Within the study of a defect in HSE06 (on r2SCAN+rVV10's structures), interstitial H in RbGeI3 (space group Pna21) is found to have a donor level below the CBM (HSE06) of 1.30 eV, a defect acceptor ionization energy EA − EV calculated with HSE06 of 0.66 eV and an ionisation energy of the defect's deepest level with respect to the nearer band edge (HSE06) of 0.66 eV.

Al-doped Si with a dopant concentration of 1×10¹⁴/cm³ and −0.3% strain was studied in VASP (PBEsol), where its impurity ionization energy equals 42.8 meV, its rms radius r_rms equals 2.62 nm and its freeze-out temperature equals 60.4 K.

Within GGA-PBEsol, ⅔ CN + ⅓ I on the Si face of 3C-SiC(111) (remark: counted from the hydrogen-terminated face) is found to have a surface stress change of -5.68 N/m.

Within r2SCAN+rVV10, orthorhombic Yb3GeO(1 1 1) surface (space group Pnma, No. 62) is found to have a specific surface energy of 1.29 J/m2.

tetragonal LuOCl (space group P4/nmm, No. 129) was studied in r2SCAN+rVV10, where its density equals 7.93 g cm⁻³, its decomposition energy (negative if stable) equals 49 meV per atom and its cohesive energy (E_coh) equals 6.32 eV atom⁻¹.

Within r²SCAN, tetragonal LaMgIrSn2 (space group P4/nmm, No. 129) is found to have a density of 8.08 g cm⁻³, a decomposition energy (negative if stable) of 2 meV per atom, a cohesive energy (E_coh) of 4.54 eV atom⁻¹ and a N(EF) of 0.38 per eV per atom.

orthorhombic ZnGeN2 (space group Pna21) was studied in HSE06+D3, where its net magnetic moment μ equals 0.00 μB per atom.

Within r²SCAN, monoclinic Fe2AsS3 (space group P2_1, No. 4) is found to have a theoretical electronic band gap of 0.22 eV.

tetragonal ZnBeTe2 (space group I-42d, No. 122) was studied in HSE, where its net magnetic moment μ equals 0.00 μB per atom.

Within PBE-D3(BJ), zeolitic SiO2 (framework code ATS, P = 2 bar, T = 290 K) is found to have a ΔE vs. quartz of 10.2 kJ/mol per T.

Within our DFT code (rVV10), the zinc ZIF whose ligands have F, H and H at positions 2, 4 and 5, respectively is found to have a bulk modulus B (isotropic strain) of 5.92 GPa and a density of 0.958 g cm⁻³.

Within r2SCAN+rVV10, rhombohedral NiTiNbSe6 (space group R3m, No. 160) is found to have a density of 5.86 g cm⁻³, a decomposition energy (negative if stable) of 37 meV per atom, a cohesive energy (E_coh) of 4.50 eV atom⁻¹ and a N(EF) of 0.38 per eV per atom.

Within r²SCAN, trigonal LiGdPt2P2 (space group P-3m1, No. 164) is found to have an E_f of -1.08 eV atom⁻¹.

Within r²SCAN, K on Pb's site in Pb4PtZr3O12 (space group R3c) is found to have a FWHM of the defect emission band at 300 K of 0.50 eV and a Huang–Rhys parameter S of the defect center of 8.2.

Within r²SCAN, the (001) surface of RbNi2As2 (space group I4/mmm) (no spin) is found to have a specific surface energy of 0.38 J/m2.

Within r²SCAN, LiSi11BO24 (space group P1) is found to have an E_f of -2.92 eV atom⁻¹.

orthorhombic OsPtSi(0 1 1) surface (space group Pnma, No. 62) was studied in r²SCAN, where its E_vac − EF equals 5.12 eV.

Within r2SCAN+rVV10, monoclinic ordered Sn0.5Si0.5S2 (space group C2/m, No. 12) is found to have an E_f of -0.59 eV atom⁻¹.

Within VASP (RPBE), Au3Pd/Re/Pt(111), 0 °C is found to have a center of the d band of -3.75 eV, a minimum energy change for swapping with a second-layer atom of 0.14 eV, an adsorption energy of CO of -0.789 eV, an adsorbate–substrate stretch frequency of on-top CO of 379 cm^-1 and a CO surface coverage of 0.25 ML.

tetragonal ThSi2(1 0 3) surface (space group I4_1/amd, No. 141) was studied in GGA-PBE, where its E_vac − EF equals 3.96 eV.

Within r2SCAN+rVV10, half-Heusler ZrPdPb is found to have a density of 10.19 g cm⁻³, a decomposition energy (negative if stable) of -89 meV per atom and a cohesive energy (E_coh) of 5.14 eV atom⁻¹.

Within our DFT code (PBEsol), Si: silicon with 1 H added and 2 Si removed, in charge state −1, structure d4596a is found to have an energy relative to the starting structure of -0.32 eV.

Within VASP (PBEsol with hybrid band edges), Na-doped SnS (10^20.35 cm⁻³) grown at 700 °C with an anion share of 1 is found to have a log₁₀ of the valence-band hole concentration in cm⁻³ of 20.36, an acceptor depth of 0.00140 eV, a log10 of the compensating charge concentration in cm⁻³ of 16.51 and a thermodynamic supersaturation of -0.110 eV.

Within RPBE, rhombohedral Li3Sr3Zn2P2(0001) surface (space group R3m, No. 160) is found to have a RPBE-calculated nitrogen adsorption energy ΔE_N* of -0.50 eV.

The (0001) surface of Ni2In2Ga (space group P-3m1) (no spin) was studied in r²SCAN, where its E_vac − EF equals 4.11 eV.

Within GGA-PBE, tetragonal Ti2Os(1 0 5) surface (space group I4/mmm, No. 139) is found to have an E_vac − EF of 4.08 eV.

Within r2SCAN+rVV10, rhombohedral AlAsO3 (space group R-3, No. 148) is found to have a volume of 12.3 Å³/atom.

the Σ5(310) symmetric tilt grain boundary of Ni doped with B was studied in VASP (PBEsol), where its grain boundary formation energy equals 0.050 J/m2, its GB segregation energy equals -1.64 eV per solute, its GB embrittlement potency equals -0.762 eV per solute and its E_seg (weakest-bound solute) equals -1.64 eV.

Within HSE, trigonal YGaHf2Se6 (space group P-31m, No. 162) is found to have a theoretical minimum direct band gap of 1.19 eV.

WSe2 with 20% MoSe2, doped with 10^20.65 cm⁻³ Nb, grown at 1100 °C with anion share 0.75 and 10^−4 bar of hydrogen, annealed at 550 °C was studied in HSE06 defect energies in mass action (remark: in holes, at the solubility limit), where its log10 of the maximum achievable doping in cm⁻³ equals 21.01.

CsLuTe2 (space group P-3m1) was studied in r2SCAN+rVV10, where its density equals 6.19 g cm⁻³, its decomposition energy (negative if stable) equals 22 meV per atom and its cohesive energy (E_coh) equals 4.15 eV atom⁻¹.

Within r²SCAN, trigonal RuRh2Ge2 (space group P-3m1, No. 164) is found to have a density of 10.02 g cm⁻³, a decomposition energy (negative if stable) of 115 meV per atom, a cohesive energy (E_coh) of 5.32 eV atom⁻¹ and a N(EF) of 0.47 per eV per atom.